Compound	Symmetry	Functional	Result
Ba2Ca6Rh	Fm-3m, #225	r²SCAN	plasma energy 2.29 eV; Fermi-surface rms average of v_F 2.81 ×10⁵ m/s; ρλ 29.5 ×10⁻¹⁶ Ω m²
La2ScVS6	P2_1/c, #14	r²SCAN	La 5d orbital occupancy per atom 1.7; La 4f orbital occupancy per atom 0.2; occupied La 4f band center relative to the valence band maximum -2.00 eV; Sc 3d orbital occupancy per atom 1.6; V 3d orbital occupancy per atom 3.6; occupied V 3d band center relative to the valence band maximum -1.97 eV